{"compound": "Sc2TaNbO8", "space_group": "C2", "method": "PBEsol", "m_e* [m0]": 2.62}
{"compound": "Al3 As5 B1 Ga1", "space_group": "R3m, no. 160", "system": "+0.75% (0001) biaxial strain", "method": "HSE06", "cell volume per atom [Å³/atom]": 21.4}
{"compound": "As1 Ba2 O6 Sc1", "space_group": "Fm-3m, no. 225", "method": "G0W0+BSE", "n(589 nm) with excitonic effects": 2.103}
{"compound": "Bi2 Mg1 O6 Zr1", "space_group": "R-3, no. 148", "method": "HSE06", "calculated band-gap energy [eV]": 3.79}
{"compound": "Mo1 V1 Zr1", "space_group": "P3m1, no. 156", "method": "PET-OMAD-S (machine-learned potential)", "compression modulus [GPa]": 150}
{"compound": "Ge1 Ta2", "space_group": "I4/mmm, no. 139", "method": "HISS", "calculated band-gap energy [eV]": 0.00, "observed": "Ge1 Ta2 (phase not stated): band gap = 0 eV (a metal, no gap)"}
{"compound": "Ge9 Pb1", "space_group": "Cm, no. 8", "method": "MACE-MPA-0 (machine-learned potential)", "cell volume per atom [Å³/atom]": 24.9}
{"compound": "ordered AlAs0.25Sb0.75", "space_group": "Pmm2, no. 25", "method": "LDA", "polycrystalline transverse sound velocity [km/s]": 2.846, "elastic Debye temperature θ_D [K]": 314.8}